| Compound | Space group | Case | Functional | Result |
|---|---|---|---|---|
| CoNi4Al5 | P4/mmm | (110) surface, 4.0 Å film | r2SCAN | N(E) within ~0.2 eV of E_F 0.823 states/eV per atom |
| Fe₂CoNi | Pmmm, orthorhombic | - | LDA | N(E) within ~0.2 eV of E_F 1.631 states/eV per atom; mean magnitude of the group velocity on the Fermi surface 2.023 10⁵ m/s; spin polarisation in the vicinity of the Fermi level 35.77 %; maximum local spin moment 1.697 Bohr magnetons |
| MgZr | R-3m, rhombohedral | - | LDA | N(E) within ~0.2 eV of E_F 0.612 states/eV per atom; mean magnitude of the group velocity on the Fermi surface 4.252 10⁵ m/s |
| MnVSi₂ | P2₁, monoclinic | - | PBE | N(E) within ~0.2 eV of E_F 0.753 states/eV per atom; spin polarisation in the vicinity of the Fermi level 4.72 %; maximum local spin moment 0.834 Bohr magnetons |
| Nb₂Mo₃ (100) surface | C2/m, monoclinic | 6.5 Å thin film | rev-vdW-DF2 | N(E) within ~0.2 eV of E_F 1.188 states/eV per atom |
| fluorite-type PtSn₂ (111) surface | - | 7.4 Å thin film | PBE | N(E) within ~0.2 eV of E_F 0.506 states/eV per atom |
| Cu₂ZrP₂ (0001) surface | P-3m1, trigonal | 12.2 Å thin film | RPBE | N(E) within ~0.2 eV of E_F 0.179 states/eV per atom |
| delta-Ni2Al3 | P-3m1 | (0001) surface, 9.8 Å film | PBE | N(E) within ~0.2 eV of E_F 0.253 states/eV per atom |